compound	symmetry	method	result
Bi$_2$GePd$_8$	#12	DFT-r2SCAN	Bi 6s orbital occupancy per atom 1.7; occupied Bi 6s band centre relative to E$_F$ -11.33 eV; Bi 6p orbital occupancy per atom 3.1; occupied Bi 6p band centre relative to E$_F$ -4.01 eV
ThIn3I7	Cm, no. 8	r2SCAN+rVV10	In 5s orbital occupancy per atom 1.9; indium 5s band centre (filled states only, valence band top at zero) -2.92 eV; In 5p orbital occupancy per atom 1.0; Th 6d orbital occupancy per atom 2.3; Th 5f orbital occupancy per atom 0.6; thorium 5f band centre (filled states only, valence band top at zero) -1.58 eV
C$_{10}$H$_{10}$Br$_8$N$_2$Sn	#2	r2SCAN+rVV10	Sn 5p orbital occupancy per atom 1.3; tin 5p band centre (filled states only, valence band top at zero) -2.93 eV; C 2p orbital occupancy per atom 2.8; carbon 2p band centre (filled states only, valence band top at zero) -5.37 eV; Br 4p orbital occupancy per atom 5.3; bromine 4p band centre (filled states only, valence band top at zero) -1.33 eV
intermetallic NiCu$_5$Zn	#8	DFT-r2SCAN	Ni 3d orbital occupancy per atom 9.0; occupied Ni 3d band centre relative to E$_F$ -1.42 eV; Cu 3d orbital occupancy per atom 9.8; occupied Cu 3d band centre relative to E$_F$ -3.15 eV; Zn 3d orbital occupancy per atom 10; occupied Zn 3d band centre relative to E$_F$ -7.71 eV
INRb	#14	r2SCAN+rVV10	Rb 4p orbital occupancy per atom 6.0; rubidium 4p band centre (filled states only, valence band top at zero) -9.50 eV; N 2p orbital occupancy per atom 3.0; nitrogen 2p band centre (filled states only, valence band top at zero) -6.35 eV; I 5p orbital occupancy per atom 5.8; iodine 5p band centre (filled states only, valence band top at zero) -0.36 eV
zirconium nickel germanide ZrNi$_{15}$Ge$_4$	#123	DFT-r2SCAN	Zr 4d orbital occupancy per atom 3.3; occupied Zr 4d band centre relative to E$_F$ -3.24 eV; Ni 3d orbital occupancy per atom 8.9; occupied Ni 3d band centre relative to E$_F$ -1.99 eV; Ge 4s orbital occupancy per atom 1.5; occupied Ge 4s band centre relative to E$_F$ -9.82 eV
δ-calcium tellurite	-	r2SCAN+rVV10	Te 5s orbital occupancy per atom 1.3; tellurium 5s band centre (filled states only, valence band top at zero) -7.71 eV; Te 5p orbital occupancy per atom 1.9; tellurium 5p band centre (filled states only, valence band top at zero) -3.87 eV; O 2p orbital occupancy per atom 5.1; oxygen 2p band centre (filled states only, valence band top at zero) -2.16 eV
calcium orthogermanate	#70	DFT-r2SCAN	Ge 4s orbital occupancy per atom 0.5; germanium 4s band centre (filled states only, valence band top at zero) -5.96 eV; Ge 4p orbital occupancy per atom 1.0; germanium 4p band centre (filled states only, valence band top at zero) -3.24 eV; O 2p orbital occupancy per atom 5.2; oxygen 2p band centre (filled states only, valence band top at zero) -1.59 eV
calcium phosphide Ca$_5$P$_3$	#193	DFT-r2SCAN	P 3p orbital occupancy per atom 4.9; occupied P 3p band centre relative to E$_F$ -2.83 eV
thallium mercury tin sulfide Tl$_2$HgSnS$_4$	#121	r2SCAN+rVV10	Tl 6s orbital occupancy per atom 1.8; thallium 6s band centre (filled states only, valence band top at zero) -4.43 eV; Tl 6p orbital occupancy per atom 1.0; Hg 5d orbital occupancy per atom 10; mercury 5d band centre (filled states only, valence band top at zero) -6.67 eV; Sn 5s orbital occupancy per atom 1.2
Bi$_3$Br$_3$CaO$_4$	#107	r2SCAN+rVV10	Br 4p orbital occupancy per atom 5.5; bromine 4p band centre (filled states only, valence band top at zero) -2.08 eV
Cl$_2$Se$_2$Sn$_3$	#12	r2SCAN+rVV10	Sn 5s orbital occupancy per atom 1.8; tin 5s band centre (filled states only, valence band top at zero) -5.99 eV; Sn 5p orbital occupancy per atom 1.7; Se 4p orbital occupancy per atom 4.5; selenium 4p band centre (filled states only, valence band top at zero) -3.04 eV; Cl 3p orbital occupancy per atom 5.4